First-principles data

At the DFT-PBEsol level, AlIn2Sb3 (C2/m, monoclinic) shows a density of states within about 0.2 eV of the Fermi energy of 0.393 states/eV per atom.
According to HSE12+SOC, Ga5IrU (P4/mmm, tetragonal) has a density of states within about 0.2 eV of the Fermi energy of 0.359 states/eV per atom.
According to DFT-HSE06, TiSiP (P4/nmm, tetragonal) has a density of states within about 0.2 eV of the Fermi energy of 0.255 states/eV per atom.
According to DFT-r2SCAN, Bi5Hf3In (P6/mmm, hexagonal) (remark: doubtful) has a density of states within about 0.2 eV of the Fermi energy of 0.628 states/eV per atom.
According to DFT (LDA), Ag6Au2Fe (C2/m, monoclinic) has a density of states within about 0.2 eV of the Fermi energy of 0.662 states/eV per atom, a spin polarisation near the Fermi level of -57.45 % and a maximum atom-resolved spin moment of 2.910 μB.
According to AM05, Ir2Mn (C2/m, monoclinic) (remark: not the ground state; doubtful) has a density of states within about 0.2 eV of the Fermi energy of 0.960 states/eV per atom.
According to DFT-r2SCAN, VSe (P63/mmc) (+0.8% uniaxial strain along [1-100]) (remark: not the ground state) has a density of states within about 0.2 eV of the Fermi energy of 0.089 states/eV per atom, a spin polarisation near the Fermi level of 34.73 %, a maximum atom-resolved spin moment of 2.716 μB, an E_strain of 0.401 meV/atom and a uniaxial normal stress (compression negative) of 0.828 GPa.
At the HLE17 level, Sn2NbS6 (P-31m, trigonal) shows a density of states within about 0.2 eV of the Fermi energy of 0.283 states/eV per atom.
According to DFT-r2SCAN, NpS2 (P4/nmm, tetragonal) has a density of states within about 0.2 eV of the Fermi energy of 0.664 states/eV per atom, a spin polarisation near the Fermi level of 72.02 % and a maximum atom-resolved spin moment of 3.579 μB.
At the DFT-r2SCAN level, GaNi2Co2Sb (P-6m2, hexagonal) (in the unit cell of Co2Au2GaSb) shows a density of states within about 0.2 eV of the Fermi energy of 0.768 states/eV per atom, a spin polarisation near the Fermi level of -56.08 % and a maximum atom-resolved spin moment of 1.539 μB.
According to DFT (LDA), CoIrHfSc (F-43m, cubic) (+2% isotropic strain within the (110) plane) has a density of states within about 0.2 eV of the Fermi energy of 0.755 states/eV per atom, an average electron speed at the Fermi level of 3.793 10⁵ m/s, a spin polarisation near the Fermi level of -5.93 %, a maximum atom-resolved spin moment of 0.346 μB, an E_strain of 8.870 meV/atom and an average in-plane stress (tensile positive) of 4.560 GPa.
According to DFT-PBEsol, Al4RhCoIr (Amm2, orthorhombic) (biaxially strained by +2% in the (001) plane, cell otherwise fixed) has a density of states within about 0.2 eV of the Fermi energy of 0.466 states/eV per atom, an E_strain of 13.89 meV/atom and an average in-plane stress (tensile positive) of 7.478 GPa.
According to DFT-PBEsol, MoW4Ta5 (P4/mmm, tetragonal) (uniaxially strained by -3% along [110]) has a density of states within about 0.2 eV of the Fermi energy of 0.628 states/eV per atom and a uniaxial normal stress (compression negative) of -8.208 GPa.
At the DFT-HSE06 level, BiU2N2 (I4/mmm, tetragonal) shows a density of states within about 0.2 eV of the Fermi energy of 0.476 states/eV per atom, a spin polarisation near the Fermi level of 53.89 % and a maximum atom-resolved spin moment of 1.404 μB.
According to DFT (LDA), Pt7Sb (Fm-3m, cubic) has a density of states within about 0.2 eV of the Fermi energy of 1.127 states/eV per atom.
According to DFT-HSE06, ZnAu5 (P-62m, hexagonal) has a density of states within about 0.2 eV of the Fermi energy of 0.226 states/eV per atom.
At the DFT-HSE06 level, Al2WTi2 (C2/m, monoclinic) (+2.4% isotropic strain within the (001) plane) shows a density of states within about 0.2 eV of the Fermi energy of 0.363 states/eV per atom, an E_strain of 17.31 meV/atom and an average in-plane stress (tensile positive) of 6.955 GPa.
According to DFT (LDA), AlSb (R-3m, rhombohedral) (under 6 GPa) has a density of states within about 0.2 eV of the Fermi energy of 0.478 states/eV per atom and an average electron speed at the Fermi level of 14.44 10⁵ m/s.
According to LAK, Au2LiF6 (P321, trigonal) has a density of states within about 0.2 eV of the Fermi energy of 0.364 states/eV per atom.
According to DFT-PBEsol, MoTa2As6 (C222, orthorhombic) has a density of states within about 0.2 eV of the Fermi energy of 0.449 states/eV per atom.
At the rev-vdW-DF2 level, As2Ga2S3Te3 (R3m, rhombohedral) (+0.5% isotropic strain within the (0001) plane) (remark: doubtful: the average over energy may be far from the value at the Fermi level itself, and can even change the other way) shows a density of states within about 0.2 eV of the Fermi energy of 0.181 states/eV per atom.
At the r²SCAN-L level, TiSnSSe3 (Cm) (-1% biaxial strain in the (100) plane) shows a density of states within about 0.2 eV of the Fermi energy of 0.239 states/eV per atom.
According to DFT-r2SCAN, Pt7Co (Fm-3m, cubic) (remark: doubtful) has a density of states within about 0.2 eV of the Fermi energy of 0.970 states/eV per atom.
According to DFT-r2SCAN, Pb3Ca (Pm-3m, cubic) (-3% isotropic strain within the (001) plane) (remark: doubtful) has a density of states within about 0.2 eV of the Fermi energy of 0.432 states/eV per atom and an average electron speed at the Fermi level of 5.747 10⁵ m/s.